Computed values

Q: What does r2SCAN give for the (12-1) AlBeHO5Si surface (space group P2_1/c) (top layer Be (out of BeO3), then 2 O, BeH, 3 O (out of BeO3) and O)?
A: The position of filled surface states above the valence band edge is 1.64 eV, the empty surface state depth below EC is 1.02 eV and the average surface stress (fxx + fyy)/2 (positive in tension) is 0.8 N/m.

Task: estimate the r2SCAN result for the (010) CaO5Sn2 surface (space group P-1) (top layer O, then O and Ca).
Answer: E_surf 1.34 J/m²

Task: estimate the r2SCAN+rVV10 with HSE06 band edges result for interstitial H in MoS2 (space group P63/mmc) (remark: The perfect crystal gains by a distortion that a defect or a carrier set off in another calculation, so it is probably unstable at 0 K, and these numbers are for the undistorted form).
Answer: (+/0) defect level above the top of the valence band 1.27 eV, (+/0) defect level below the bottom of the conduction band 0.47 eV, (0/−) defect level above the top of the valence band 1.42 eV and (0/−) defect level below the bottom of the conduction band 0.33 eV

Task: estimate the r2SCAN result for the (100) Fe5O8 surface (space group C2/m) (top layer Fe, then 2 O).
Answer: average surface stress (fxx + fyy)/2 (positive in tension) -1.8 N/m

Q: What does r2SCAN give for the (100) Be2F7LiNa2 surface (space group P-42_1m) (top layer LiF, then F, from the bulk band edges)?
A: The E_vac − E_VBM is 9.05 eV.

Q: What does r2SCAN give for a neutral La vacancy in LaY3O6 (space group C2) (site 2a at 0 0 0, La-rich)?
A: The formation energy E_f is 12.72 eV.

Task: estimate the HSE06 result for iron incorporated on the niobium sublattice in ferroelectric lithium niobate (remark: further charges may be stable).
Answer: (3−/4−) defect level above the top of the valence band 4.79 eV and (3−/4−) defect level below the bottom of the conduction band 0.33 eV

Q: What does r2SCAN give for the (110) sodium indium tungstate surface (space group P2/c) (top layer half a layer of O, then half a layer of O, WO, In, half a layer of O and 2 O)?
A: The average surface stress (fxx + fyy)/2 (positive in tension) is 0.4 N/m.

Task: estimate the r2SCAN with HSE06 band edges result for hydrogen incorporated on the oxygen sublattice in HZO (space group P2_1) (site at 0.43 0.14 0.37, multiplicity 2, Wyckoff letter a) (remark: further charges may be stable).
Answer: (+/0) defect level above the top of the valence band 4.83 eV, (+/0) defect level below the bottom of the conduction band 0.88 eV, (0/−) defect level above the top of the valence band 4.83 eV and (0/−) defect level below the bottom of the conduction band 0.87 eV

Task: estimate the r2SCAN+rVV10 result for the (201) GaP3Sr3 surface (space group Cmce) (top layer Sr, then P, P, Sr and Ga, from the bulk band edges).
Answer: E_vac − E_VBM 3.96 eV

Task: estimate the r2SCAN with HSE06 band edges result for interstitial H in LaSiP3 (space group P21/c) (in the growth that favours it most).
Answer: energy of formation for net charge +1 with the electron chemical potential at the VBM 0.48 eV and energy of formation for net charge -1 with the electron chemical potential at the VBM 2.44 eV

Q: What does HSE06 give for a hydrogen–silicon defect pair (H(i)–Si(N)) in β-silicon nitride (space group P6_3/m) (remark: shallow levels aren't counted)?
A: The maximum stable defect charge q is 2 e and the minimum stable defect charge q is -2 e.

Task: estimate the HSE06 result for the (100) CuHoS2 surface (space group Pnma) (top layer CuS, then Ho, from the bulk band edges) (remark: 4f levels left out).
Answer: E_vac − E_VBM 6.78 eV

Task: estimate the r2SCAN with HSE06 band edges result for a vacancy on the nitrogen sublattice in Ca2GeN4Si (space group I-4) (remark: further charges may be stable).
Answer: unpaired electron count at charge +3 0.00, unpaired electron count at charge +2 1, unpaired electron count at charge +1 0.00, unpaired electron count at charge 0 1 and unpaired electron count at charge -1 0.00

Task: estimate the r2SCAN result for the (100) surface of CuAs2O6 (space group C2/c) (ending in half a plane of Cu over O, from the bulk band edges).
Answer: EA 5.50 eV

Q: What does HSE06 give for fluorine incorporated on the oxygen sublattice in monoclinic strontium orthosilicate (Wyckoff 4e, x = 0.29, y = 0.0, z = 0.57)?
A: The (+/−) defect level above the top of the valence band is 5.19 eV and the (+/−) defect level below the bottom of the conduction band is 1.14 eV.